Task: estimate the HSE06 result for an oxygen–aluminum divacancy (V_{O}–V_{Al}) in θ-Al2O3 (space group C2/m) (charge +2, spin 3/2, on the Al site with 4 O at a mean 1.77 Å and the O site with 3 Al at a mean 1.83 Å, about Cs symmetry, nucleus: Al with 6 O at 1.85 to 2.02 Å, 1.91 Å from the atom with the most spin, mean of 2 alike) (remark: the ground state is unsure).
Answer: quadrupole coupling eQVzz/h of ²⁷Al 3.49 MHz, field-gradient asymmetry η 0.46, net spin on the atom (in its Voronoi cell) -0.005 electrons, net s spin on the atom (in its PAW sphere) -0.003 electrons, net p spin on the atom (in its PAW sphere) -0.005 electrons and net d spin on the atom (in its PAW sphere) -0.001 electrons

Task: estimate the r2SCAN on HSE06 geometries result for O on N's site next to a vacancy of Al in wurtzite AlN (space group P63mc) (charge 0, spin 1, about Cs symmetry, nucleus: Al with 4 N at 1.87 to 1.89 Å, 1.87 Å from the atom with the most spin, mean of 2 alike, the lower in isotropic coupling's size of 2 such) (remark: the sign means little, as η is near 1).
Answer: quadrupole coupling eQVzz/h of ²⁷Al 2.51 MHz